Formula, Symmetry, Functional, Result
Ag2CaMg2Sn2, "R-3m, #166", r2SCAN, "CIELAB lightness 75; CIE a* 4; color parameter b* -4; CIE 1976 a,b chroma 6"
BaHf(BO3)2, R-3, r2SCAN, hole effective mass mh* in the (001) plane 2.5 m₀; hole effective mass along the c axis 12 m₀
NaAg2LuF8, I422, r2SCAN, NN Ag–F separation 2.10 Å; NN Lu–F separation 2.24 Å; NN Na–F separation 2.40 Å
LaNa4Np3Se8, "R-3m, #166", r²SCAN+rVV10, "lanthanum 5d occupation number per atom 1.8; lanthanum 4f occupation number per atom 0.2; lanthanum 4f band centre (filled states only, valence band top at zero) -2.17 eV; neptunium 6d occupation number per atom 1.9; neptunium 5f occupation number per atom 4.2; neptunium 5f band centre (filled states only, valence band top at zero) -0.68 eV"